Calculated properties

## tetragonal intermetallic LaPdIn$_{4}$Ga$_{2}$ (space group P4/mmm), Mg substituting for In (Mg$_{\mathrm{In}}$), site fraction 1/16
hybrid DFT (HSE06) results
energy of substitution: -0.39 eV

## TiWCo3Al3 (space group P-4m2), Mn substituting for W, 1 in 4
MACE-MPA-0 (machine-learned potential) results
energy of substitution: -0.74 eV

## trigonal indium bismuth telluride In$_{2}$Bi$_{2}$Te$_{5}$ (space group P-3m1), Zn substituting for In (Zn$_{\mathrm{In}}$), site fraction 1/8
DFT (LDA) results
remark: doubtful: it includes the strain energy of another functional's geometry
energy of substitution: 0.27 eV

## orthorhombic intermetallic Ta$_{3}$Mo$_{13}$ (space group Amm2), Sc substituting for Ta (Sc$_{\mathrm{Ta}}$) (site 1 of 2), site fraction 1/6
DFT-PBEsol results
remark: doubtful
energy of substitution: 0.77 eV

## tetragonal SrPd$_{2}$GeP (space group I4mm), Li substituting for Pd (Li$_{\mathrm{Pd}}$), site fraction 1/10
DFT (r2SCAN) results
energy of substitution: -0.09 eV

## trigonal Sc$_{3}$GeS$_{2}$ (space group P-3m1), Bi substituting for Ge (Bi$_{\mathrm{Ge}}$), site fraction 1/4
r2SCAN+rVV10 results
energy of substitution: 0.77 eV

## 6R-TaS2 (space group R3m), Ca substituting for Ta (site 2 of 2), 1 in 8
rVV10 results
energy of substitution: 0.81 eV

## 2H-tantalum(IV) selenide, Pt substituting for Ta (Pt$_{\mathrm{Ta}}$), site fraction 1/8
SG4 results
remark: doubtful: it includes the strain energy of another functional's geometry
energy of substitution: 1.71 eV